Calculated properties

1. Ba2In2SnBi4 (C2/m, monoclinic), 119Sn Mössbauer resonance: r²SCAN+rVV10 Sn Mössbauer isomer shift with respect to CaSnO3 or SnO2 3.14 mm/s, nuclear quadrupole splitting of Sn 0.87 mm/s, principal EFG component Vzz at the Sn site -10.4 ×10²¹ V/m², EFG asymmetry (Sn) 0.25
2. MnIn4SnS8 (R3m, rhombohedral), 119Sn Mössbauer resonance: r2SCAN Sn Mössbauer isomer shift with respect to CaSnO3 or SnO2 3.36 mm/s, nuclear quadrupole splitting of Sn 0.11 mm/s, principal EFG component Vzz at the Sn site -1.31 ×10²¹ V/m², EFG asymmetry (Sn) 0.00